DFT results

formula & space group & system & theory & remark & result \\
\hline
cubic Rh (elemental rhodium) & Fm-3m & Pt randomly substituted for Rh, 25.0 per 100 lattice sites & r²SCAN on PBEsol geometries & - & rough share of the projected density of states at the Fermi level (on Rh) 80 %; rough share of the projected density of states at the Fermi level (on Pt) 20 % \\
cubic Mo3Si (trimolybdenum silicide) & Pm-3n & Cr3Si-type structure, in shear on (011) along [100], other stresses relaxed & r2SCAN & - & volume change (at 21% shear strain) 1.7 %; volume change (at 24.5% shear strain) 2.3 % \\
the gas-phase protolysis Ta(OH)F4 + H2O → Ta(OH)2F3 + HF & - & - & PBE0-D3(BJ)//ωB97X-D3(BJ) & the same calculation in ωB97M-V missed its lab check on activation energies; the saddle lies below the separated products & activation enthalpy at 298 K (from separated reactants, singlet path) 9.1 kJ/mol \\
polar orthorhombic (Pca21) ZrO2 with Er on 6.25% of the cation sites and compensating vacancies on 1.56% of the O sites & - & (001) film at 0% biaxial strain, one quasi-random Zr30Er2O63 cell, uniform polarization reversal with the polar and spacer layers swapping roles & r²SCAN+rVV10 & not checked against measurements & switching barrier 34.4 meV per formula unit; energy of the reversed state relative to the start, with the dopants left in place 15.4 meV per formula unit; spontaneous polarization (half the charge switched along c) 48.0 μC/cm² \\
4H-SiC & P63mc & Ga on Si's site next to a vacancy of C, 4H polytype, charge +1, on the C site with 4 Si at 1.89 Å and the Si site with 4 C at 1.89 to 1.90 Å, atom: Si with 3 C at 1.86 Å, 2.0 Å from the defect & PBEsol ΔSCF on r²SCAN geometries & such values missed their lab check; the frozen core may make Si's shifts 10 to 20% too large & core-level Si 2p binding-energy shift (relative to the same site in the perfect crystal) 0.55 eV; core-level Si 2p binding-energy shift (relative to the mean over Si's sites in the perfect crystal) 0.57 eV \\
elemental silicon-I & - & Pt_Si-Se_Si pair, net spin 1 μB at charge +1 and 2 μB at charge 0 & DD-r²SCAN & the spin is unsure; such values missed their lab check & vertical emission energy if radiative (electron capture at charge +1) 0.35 eV; vertical photoionization energy (electron release from charge 0) 0.60 eV; vertical emission energy if radiative (hole capture at charge 0) 0.55 eV; vertical photoionization energy (hole release from charge +1) 0.79 eV \\
MgO & Fm-3m & Ti on Mg's site next to a vacancy of O, charge 0, spin 1, about C4v symmetry, nucleus: O with 6 Mg at 2.09 to 2.12 Å, 3.59 Å from the atom with the most spin, mean of 4 alike & r²SCAN on HSE06 geometries & in a test radical the isotropic part was over 25% off the all-electron value & isotropic ¹⁷O hyperfine coupling a -3.75 MHz; axial ¹⁷O hyperfine coupling b (A∥ = a + 2b) -0.85 MHz \\
Ta3N5 with an amorphous structure & - & reaction Ta-N + CH3OH → Ta-OCH3 + H-N of one molecule with one Ta-N bond, at one 2.11 Å bond picked for a low transition state, with the attacked Ta bonded to 6 N, and the leaving N to 4 Ta at angles of 95°, 119° and 148° to the bond & transition-state theory on r²SCAN+rVV10 & not checked against measurements; a learned potential made the glass; other bonds change too; the attacked bond doesn't fully break; no tunnelling or back reaction & log10 of the prefactor in s⁻¹ (including the zero-point term, 25 °C) 14.4; log10 of the prefactor in s⁻¹ (including the zero-point term, 400 °C) 13.8; log10 of the prefactor in s⁻¹ (including the zero-point term, 900 °C) 13.6 \\
the gas-phase ligand exchange B(CH3)3 + SiH3N(CH3)2 → B(CH3)2(N(CH3)2) + SiH3CH3 & - & - & ωB97M-V//ωB97X-D3(BJ) & not checked against measurements & activation enthalpy at 298 K (from separated reactants, singlet path) 80.9 kJ/mol \\
bixbyite yttrium sesquioxide & - & Sb_Y defect, on the Y site with 6 O neighbours at a mean 2.28 Å, net spin 1 μB at charge +1 and 0 μB at charge 0 & r2SCAN & one charge is never the lowest (negative U); such energies were too low in their lab check & vertical emission energy if radiative (electron capture at charge +1) 1.39 eV; vertical photoionization energy (electron release from charge 0) 3.95 eV \\
hydrogenated amorphous silicon carbide (a-SiC:H, 42 at.% H, Si40C44H60 cell) & - & reaction Si-Si + H2S → Si-SH + H-Si of one molecule with one Si-Si bond, at one 2.39 Å bond picked for a low product, with the attacked Si bonded to 2 C and 2 Si, and the leaving Si to 1 H, 2 C and 1 Si at angles of 98°, 116° and 116° to the bond & rev-vdW-DF2 on r²SCAN+rVV10 geometries & barely checked against measurements; the glass is a bond-switching model; other bonds change too; probably about 0.2 eV too low, to judge by coupled cluster on molecules & transition-state energy (relative to the free gas and the empty glass) 1.87 eV; activation barrier (from the molecule's lowest state beside the bond) 1.45 eV \\
tetragonal Al2SbAs & P-4m2 & Ir_Al defect, an ordered alloy & DD-RSH-CAM & - & distance from the Ir atom to its nearest neighbour, As (charge +1) 2.40 Å; displacement of the Ir atom from the lattice site (charge +1) 0.21 Å; distance from the Ir atom to its nearest neighbour, As (charge 0) 2.40 Å; displacement of the Ir atom from the lattice site (charge 0) 0.32 Å; distance from the Ir atom to its nearest neighbour, As (charge -1) 2.42 Å; displacement of the Ir atom from the lattice site (charge -1) 0.27 Å \\